an isolated pair of neutral C and Co atoms, lowest electronic state found, relative to the separate atoms by scalar-relativistic CCSD(T) (remark: not checked against measurements) -> interaction potential at an internuclear distance of 0.1 Å 11471.1 eV, interaction potential at an internuclear distance of 0.125 Å 7986.5 eV, interaction potential at an internuclear distance of 0.15 Å 5808.7 eV, interaction potential at an internuclear distance of 0.2 Å 3312.8 eV, interaction potential at an internuclear distance of 0.25 Å 2033.9 eV, interaction potential at an internuclear distance of 0.3 Å 1330.8 eV
aqueous cleavage of the Si-Si bond of Si(SiH3)(PH2)(OH)-SiH3 (a cluster model of silicon with phosphorus) by HF, associative pathway, 3 additional explicit waters, etchant concentration 1 mol/L by PBE0-D3(BJ)/SMD//B3LYP-D4 (remark: this method missed its lab check) -> Δ‡G at 25 °C (greatest increase from the reactants or any preceding local minimum) 94.2 kJ/mol, base-10 logarithm of the per-bond Eyring rate in s⁻¹ at 25 °C and an etchant concentration of 1 mol L⁻¹ -3.7
β-Si3N4 (P6_3/m), zirconium-on-silicon substitution, charge -1, spin 1/2, about Cs symmetry, nucleus: Zr with 5 N at 2.02 to 2.70 Å, part of the defect and with the most spin by DD-PBE0 on HSE06 geometries (remark: hardly checked against measurements for such a metal; much of the isotropic part may be the PAW potential's error; the isotropic part is numerically unsure by about 3 MHz; the orbital term is left out, and may be large; the isotropic part lacks core polarization) -> a_iso(⁹¹Zr) 49.1 MHz
polar Pca2₁ ZrO2 with cation-site fractions of 3.12% In and 3.12% Ta, stress-free, one SQS (Zr30InTaO64), homogeneous switching, polar layers become spacers and spacers become polar by HSE06 on r²SCAN+rVV10 geometries (remark: the band's highest image may be no saddle; another path to the same state is lower) -> theoretical energy band gap (at the transition state) 5.88 eV
amorphous multicomponent oxide with In, Ga and Zn cations in a mole ratio of 2:1:1, In atom (with a share of the trapped electrons; neighbours O at 2.15, 2.18, 2.19, 2.22 and 2.33 Å; nearest metal Ga at 3.06 Å; 2.11 Å from the defect) at an O vacancy (charge 0; the missing O was bonded to 2 In and 2 Zn; nearest metals Zn at 1.6 Å, Zn at 1.9 Å, In at 2.1 Å, In at 2.5 Å and Ga at 3.4 Å) by r2SCAN (remark: a learned potential made the glass) -> n_s(defect) − n_s(no defect) within the same atom's sphere 0.05
gas-phase dissociative electron attachment e⁻ + AlMe(OH)2 → Al(OH)2⁻ + CH3 by PBE0-D3(BJ)//ωB97X-D3(BJ) (remark: not checked against measurements) -> thermochemical threshold E_th(0 K) 2.13 eV
InGaZnO4 (P2/m), sulfur-on-oxygen substitution, cations ordered, O site, first shell of 1 Ga + 3 In with mean distance 2.15 Å, m_tot = 1 μB at q = +1 and 0 μB at q = 0, metastable (not lowest-energy) state at q = +1 by HSE06 (remark: one charge is never the lowest (negative U); from an extrapolated curve; such values missed their lab check) -> lattice relaxation energy in charge state +1, starting from the relaxed structure of charge state 0 0.71 eV, Huang–Rhys factor for lattice relaxation after the charge-state change 0 → +1, evaluated in charge state +1 24
gaseous NbOF3, name: trifluorooxoniobium by binary-encounter-Bethe (BEB) theory on Hartree-Fock orbitals with an ωB97M-V threshold (remark: not checked against measurements; Hartree-Fock's electronic state may differ from DFT's) -> total electron-impact ionization cross section at 200 eV 6.83 Å², total electron-impact ionization cross section at 500 eV 4.54 Å², total electron-impact ionization cross section at 1000 eV 2.90 Å²
Ga on Hf's site near the interface of amorphous HfO2 on amorphous InGaZn4O7, 0.7 Å into the amorphous HfO2 from interface 1, at a site bonded to 5 O by HISS (remark: one site in one model; shallow levels aren't counted) -> energetically favored charge state with the Fermi level at the top of the valence band of amorphous InGaZn4O7 1 e, stable charge state at the CBM of amorphous InGaZn4O7 -1 e
BN (F-43m), coherent twin interface on the (111) plane, rotation twin, stretched equally by 2% along both in-plane directions by HSE06 on r²SCAN geometries (remark: not checked against measurements) -> planar fault energy 122 mJ/m²
amorphous multicomponent oxide with In, Ga and Zn cations in a mole ratio of 3:2:1, O atom (bonded to 3 In and 1 Ga; 3.30 Å from the defect) at interstitial H (charge -1; as a hydroxyl; nearest metals Zn at 2.5 Å, Ga at 2.5 Å, In at 2.7 Å, In at 2.8 Å and Ga at 3.0 Å) by r2SCAN (remark: not checked against measurements; a learned potential made the glass; metals trap two of the electrons, and in HSE06 such forms are almost never as stable as charge +1; without the cell's charged background, about 0.2 eV higher per unit of positive charge; with the core hole its sign may differ) -> initial-state O 1s core-level binding energy shift relative to the O average in the defect-free film 0.11 eV, O 1s binding energy shift in the initial-state approximation, relative to the same atom without the defect 0.35 eV
baddeleyite (ZrO2), tellurium-on-oxygen substitution, 3-coordinate O site, mean O–Zr bond length 2.09 Å, spin-only moments 1 μB (charge +3) and 0 μB (charge +2), charge +3 in a higher-lying local minimum by r²SCAN + one-dimensional multiphonon theory with HSE06 coupling (remark: it has rearranged away from the named sites; one charge is never the lowest (negative U); the host also self-traps holes; the repulsion is overstated; depends on where the coupling is taken; such values missed their lab check badly, and real capture can be far faster) -> hole-capture cross section of the +2 charge state at room temperature, direct multiphonon process 1.1e-20 cm²